Calculated properties

According to HSE06 (partly with r2SCAN force constants) + T-matrix and Boltzmann transport, the Sr(C) defect in 3C-SiC (charge +4, defect conc. 1E20 cm-3, w/o free-carrier scattering) (remark: the same calculation in r2SCAN missed its lab check on dopants that give free carriers; from a small supercell, whose images affect the defect strongly; rough, as an atom is too loosely held to be harmonic) has a mean phonon-defect scattering rate from the mass change alone (2 THz) of 0.57 ns⁻¹, a mean phonon-defect scattering rate from the mass change alone (3 THz) of 4.0 ns⁻¹, a mean phonon-defect scattering rate from the mass change alone (4 THz) of 22 ns⁻¹, a mean phonon-defect scattering rate from the mass change alone (6 THz) of 310 ns⁻¹, a mean phonon-defect scattering rate from the mass change alone (8 THz) of 100 ns⁻¹ and a mean phonon-defect scattering rate from the mass change alone (12 THz) of 64 ns⁻¹.